Computed values

Q: What does DFT (r2SCAN) give for Ni2SiP5 (space group C2/m, No. 12)?
A: The formation enthalpy is -0.32 eV atom⁻¹.

Task: estimate the DFT (r2SCAN) result for InAl2P3 (space group Cc).
Answer: formation enthalpy -0.62 eV atom⁻¹

Task: estimate the r2SCAN+rVV10 result for KMg2HTe2 (space group P4/mmm, No. 123).
Answer: formation enthalpy -0.89 eV atom⁻¹

Task: estimate the r2SCAN+rVV10 result for LiZnAsS4 (space group I-4, No. 82).
Answer: formation enthalpy -0.64 eV atom⁻¹